First-principles data

a (110)-oriented Ti$_2$TaFe surface (P4/mmm) (8.4-Å-thick slab) was studied in DFT (r2SCAN), where its surface energy equals 2.4 J/m2. Within DFT (r2SCAN), a neutral O vacancy in Y2ScInO (P4/mmm) (30-atom cell) is found to have a mean outward shift of the defect site's first shell of neighbours of 0.028 Å and a largest shift of a host atom of 0.093 Å. Within DFT-PBEsol, Cs$_2$Rb$_2$TeSe (Imma) is found to have a bulk modulus of 13 GPa. Within DFT-PBEsol, the (100) surface of HfCuGe2 (P4/nmm) (9.4 Å film) is found to have a surface energy of 1.9 J/m2. Within DFT-PBEsol, a (11-20)-oriented LaLuO$_3$ surface (P3m1) (5.6-Å-thick slab) is found to have an electron affinity of 1.4 eV. A neutral missing Nb atom (VNb) (site 3 of 5) in Nb$_{14}$ZnSn (P4/mmm) (32-site supercell) was studied in hybrid DFT (HSE06), where its density of states within about 0.4 eV of the Fermi level equals 0.705 states/eV per atom. In at the Ti position (InTi) in CaTiGeO$_5$ (C2/c) (1/4 substitution) was studied in hybrid DFT (HSE06) (remark: doubtful: it includes the strain energy of another functional's geometry), where its substitution energy equals 7.8 eV. Fe substituting for Al in Ca2LaAlN (P2/m) (1 in 6) was studied in DFT-PBEsol, where its density of states within about 0.4 eV of the Fermi level equals 0.725 states/eV per atom, its spin polarisation near the Fermi level equals -12.04 %, its net spin moment of the cell equals 1.192 μB and its largest spin moment on one atom equals 1.948 μB. SrCo$_2$GeP (I4mm) was studied in DFT (r2SCAN), where its density of states within about 0.4 eV of the Fermi level equals 0.549 states/eV per atom. Within DFT (r2SCAN), the (11-20) surface of TaSi2C3 (P3m1) (5.6 Å film) is found to have a work function of 4.4 eV. A neutral Cu interstitial in CaCu2Ge (P63/mmc) (32-atom cell, from the pure elements) was studied in DFT (r2SCAN), where its defect formation energy equals 0.4 eV. Within SCAN+rVV10, a neutral Au antisite on the Ag site (AuAg) in Au$_3$Ag (Pmm2) (32-site supercell) is found to have a density of states within about 0.4 eV of the Fermi level of 0.267 states/eV per atom. Within DFT-PBEsol, KTlCu$_2$Cl$_4$ (I222) is found to have a transverse speed of sound in a polycrystal of 1.215 km/s and an elastic Debye temperature of 137.3 K. Within DFT (r2SCAN), a (010)-oriented GdScO$_3$ surface (P2$_1$/m) (7.7-Å-thick slab) is found to have a net moment of 1.4 μB/atom. Within hybrid DFT (HSE06), a neutral missing Ir atom (Va$_\text{Ir}$) in VIrO$_5$ (C2/c) (28-site supercell) is found to have a density of states within about 0.4 eV of the Fermi level of 0.102 states/eV per atom, a spin polarisation near the Fermi level of 15.84 %, a net spin moment of the cell of 1 μB and a largest spin moment on one atom of 1.073 μB. A neutral In interstitial in Pd8In2Bi (P4/mmm) (33-atom cell) was studied in hybrid DFT (HSE06), where its density of states within about 0.4 eV of the Fermi level equals 0.226 states/eV per atom. Within DFT (LDA), a (100) film of Mn$_5$Ge (~7 Å thick) (remark: doubtful) is found to have a density of states within about 0.2 eV of the Fermi level of 1.056 states/eV per atom, a spin polarisation near the Fermi level of 12.97 % and a largest spin moment on one atom of 3.751 μB. a (010)-oriented SrCoTeO$_5$ surface (C2/c) (9.4-Å-thick slab) was studied in HISS, where its net moment equals 0.4 μB/atom. Within DFT-PBEsol, a (100)-oriented CsPb$_2$F$_5$ surface (I4/mmm) (7.1-Å-thick slab) (remark: doubtful: the cell's symmetry or starting geometry may have kept it from a lower structure) is found to have a surface energy of 0.3 J/m2. A neutral Ga-on-Cr antisite in La2CrGa6 (Fm-3m) (36-atom cell) was studied in hybrid DFT (HSE06) (remark: not the ground state), where its density of states within about 0.4 eV of the Fermi level equals 0.281 states/eV per atom, its spin polarisation near the Fermi level equals -3.32 % and its largest spin moment on one atom equals 3.047 μB. a (100)-oriented ordered Hf$_{0.8}$Ti$_{0.2}$N surface (I4/m) (3.5-Å-thick slab) was studied in hybrid DFT (HSE06) (remark: doubtful: it includes the strain energy of another functional's geometry), where its surface energy equals 2.0 J/m2. Within optB86b-vdW, Se at the C position (SeC) (4-fold site) in Al$_8$C$_3$N$_4$ (R-3m) (1/12 substitution) is found to have a density of states within about 0.4 eV of the Fermi level of 0.056 states/eV per atom. Within DFT-PBEsol, the (001) surface of Sc5Ga2N7 (C2/m) (13.7 Å film) is found to have a surface energy of 2.0 J/m2. LiCuAg$_2$ZrSe$_4$ (P-42m) was studied in SevenNet-0 (machine-learned potential), where its elastic Debye temperature equals 183.5 K. a (100)-oriented WTiO$_4$ surface (P2$_1$2$_1$2) (4.6-Å-thick slab) was studied in DFT (LDA), where its theoretical smallest direct gap equals 0.242 eV. a (11-20)-oriented RuCo$_3$Ni$_3$ surface (R3m) (3.8-Å-thick slab) was studied in DFT-PBEsol, where its density of states within about 0.2 eV of the Fermi level equals 1.590 states/eV per atom, its spin polarisation near the Fermi level equals -60.22 % and its largest spin moment on one atom equals 1.918 μB. Si at the B position (SiB) in MnB$_2$GeO$_6$ (R-3) (1/8 substitution) was studied in B3LYP, where its theoretical gap between filled and empty levels equals 1.848 eV, its net spin moment of the cell equals 19 μB and its largest spin moment on one atom equals 4.396 μB. Within DFT-PBEsol, a (110)-oriented TaNb$_6$Ru$_7$ surface (C2/m) (8.5-Å-thick slab) is found to have a work function of 4.3 eV. Within DFT (r2SCAN), Ta$_5$In (C2/m) is found to have a density of states within about 0.4 eV of the Fermi level of 0.794 states/eV per atom. A neutral Mn antisite on the Ni site (MnNi) in Mn$_5$FeNi$_4$ (P4/m) (30-site supercell) was studied in DFT (r2SCAN) (remark: doubtful: the cells may differ in a second way, such as a distortion that only some of them made, so their differences needn't come from the stated change), where its density of states within about 0.4 eV of the Fermi level equals 0.332 states/eV per atom and its spin polarisation near the Fermi level equals -5.66 %. Within MACE-MPA-0 (machine-learned potential), Hf4O5 (I4/m) is found to have an energy of formation of -2.7 eV/atom. Within DFT (LDA), a (110) film of Mg2ZrTi (about 8 Å thick, with Ag for the outermost Mg) (remark: doubtful) is found to have a work function of 3.9 eV.